DFT results

formula	symmetry	method	remark	highest-frequency Γ mode without LO–TO splitting [cm⁻¹]
Pt5Pd3 intermetallic	P4/mmm, No. 123	MACE-MPA-0 (machine-learned potential)	without LO-TO splitting	193